DFT results

## intermetallic Pt5Al (space group C2/m, monoclinic), (100) face, thickness t = 11.5 Å
r2SCAN+SOC results
remark: doubtful: it includes the strain energy of another functional's geometry
E_surf: 1.72 J/m^2

## IrAsTe (space group Pmn21, orthorhombic), (100) face, thickness t = 13.8 Å
PET-OMat-S+D3(BJ) (machine-learned potential) results
E_surf: 1.66 J/m^2

## NbAs2 (space group C2/m), (100) surface, 12.2 Å film
PET-OMat-S (machine-learned potential) results
E_surf: 1.15 J/m^2

## HfZrBiSb (hafnium zirconium bismuth antimonide) (space group P-3m1, trigonal), (11-20) face, thickness t = 8.2 Å
HSE12s results
remark: doubtful: it includes the strain energy of another functional's geometry
E_surf: 1.07 J/m^2